Simulation summary

r2SCAN+rVV10 predicts that SOCl₂ adsorbed on hydroxylated α-cristobalite SiO₂(101) with 4.9 single Si–OH groups per nm² (molecular adsorption, coverage 0.61 nm⁻²) has an energy cost of deforming the surface to its adsorbed geometry of 0.11 eV, an adsorbate deformation energy of 0.01 eV, an interaction energy (E_int) of the distorted fragments, adsorbate and surface of -0.65 eV, a nonlocal dispersion contribution to the adsorption energy of -0.20 eV, a ΔE_ZPE on adsorption of 0.02 eV and a highest harmonic wavenumber of the adsorbate of 1208 1/cm.

r2SCAN+rVV10 gives atomic O adsorbed on hydroxylated monoclinic ZrO2(-111), with 2.3 terminal OH, 2.3 bridging OH and 2.3 H2O per nm² (areal density of adsorbates: 0.75 nm⁻²) an energy cost of deforming the surface to its adsorbed geometry of 0.58 eV, an interaction energy (E_int) of the distorted fragments, adsorbate and surface of -3.18 eV, a nonlocal dispersion contribution to the adsorption energy of -0.12 eV, a ΔE_ZPE on adsorption of 0.08 eV and a highest harmonic wavenumber of the adsorbate of 919 1/cm.

r2SCAN+rVV10 predicts that HF adsorbed on aminated monoclinic HfO₂(001), with 3.8 bridging NH₂ and 3.8 bridging OH per nm² (molecular adsorption, coverage 0.95 nm⁻²) (remark: the surface is metastable, as it has a lower form; at best metastable, as a reacted form is lower in r2SCAN+rVV10) has an energy cost of deforming the surface to its adsorbed geometry of 0.09 eV, an adsorbate deformation energy of 0.06 eV, an interaction energy (E_int) of the distorted fragments, adsorbate and surface of -0.64 eV, a nonlocal dispersion contribution to the adsorption energy of -0.09 eV, a ΔE_ZPE on adsorption of 0.08 eV and a highest harmonic wavenumber of the adsorbate of 3087 1/cm.

r2SCAN+rVV10 predicts that MgCp2 adsorbed on amorphous Al2O3 with 7.2 OH per nm² (molecular adsorption, coverage 0.90 nm⁻²) (remark: partly dissociated, with a bond stretched by over 18%; one small patch, and a learned potential made the glass; the surface is metastable, as it has a lower form; a bond of the surface opens) has an energy cost of deforming the surface to its adsorbed geometry of 2.49 eV, an adsorbate deformation energy of 4.03 eV, an interaction energy (E_int) of the distorted fragments, adsorbate and surface of -8.19 eV and a nonlocal dispersion contribution to the adsorption energy of -0.65 eV.

r2SCAN+rVV10 predicts that HF adsorbed on H-terminated Si(110), with one H on each top Si atom (molecular adsorption, coverage 0.80 nm⁻²) has an energy cost of deforming the surface to its adsorbed geometry of 0.01 eV, an adsorbate deformation energy of 0.01 eV, an interaction energy (E_int) of the distorted fragments, adsorbate and surface of -0.17 eV, a nonlocal dispersion contribution to the adsorption energy of -0.05 eV, a ΔE_ZPE on adsorption of 0.04 eV and a highest harmonic wavenumber of the adsorbate of 3843 1/cm.

r2SCAN+rVV10 gives RuCp2 adsorbed on TiN(111), with a full layer of O in the places of the next N (coverage 1.08 per nm², intact) (remark: an idealized termination; a bond of the surface opens) an energy cost of deforming the surface to its adsorbed geometry of 1.63 eV, an adsorbate deformation energy of 0.29 eV, an interaction energy (E_int) of the distorted fragments, adsorbate and surface of -2.63 eV and a nonlocal dispersion contribution to the adsorption energy of -0.49 eV.

r2SCAN+rVV10 gives adsorbed HCl on clean Pnma NiSi(010), with b the shortest cell edge (molecular adsorption, coverage 0.89 nm⁻²) (remark: the thin slab distorts; the surface is metastable, as it has a lower form; at best metastable, as a reacted form is lower in r2SCAN+rVV10) an energy cost of deforming the surface to its adsorbed geometry of 0.05 eV, an adsorbate deformation energy of 0.00 eV, an interaction energy (E_int) of the distorted fragments, adsorbate and surface of -0.39 eV, a nonlocal dispersion contribution to the adsorption energy of -0.15 eV, a ΔE_ZPE on adsorption of 0.04 eV and a highest harmonic wavenumber of the adsorbate of 2854 1/cm.